DFT results

When Sc2InTe in R3m is calculated with PET-OMAD-S (machine-learned potential), the isotropic shear modulus μ (Hill approximation) is 30.34 GPa, the VRH-averaged elastic modulus E is 78.57 GPa, the C11 is 89.13 GPa, the C12 is 42.23 GPa, the C13 is 50.36 GPa and the C33 is 118.7 GPa.